Task: estimate the DFT-PBEsol result for ordered Cs2Zn0.5Cd0.5SbH (Pm) (under uniaxial strain of +0.5% in the [001] direction).
Answer: energy relative to the unstrained cell 0.017 meV/atom and uniaxial stress, positive in tension 0.058 GPa

Task: estimate the DFT (r2SCAN) result for rock-salt YN (Fm-3m) (-0.75% uniaxial strain along [001]).
Answer: energy relative to the unstrained cell 0.795 meV/atom and uniaxial stress, positive in tension -2.354 GPa